DFT results

- Hf2Pd2Au (I4/mmm): r²SCAN density ρ 14.22 g/cc, decomposition energy (negative if stable) 38 meV atom⁻¹, cohesive energy of the solid 5.59 eV atom⁻¹, density of states at the Fermi level 0.57 per eV per atom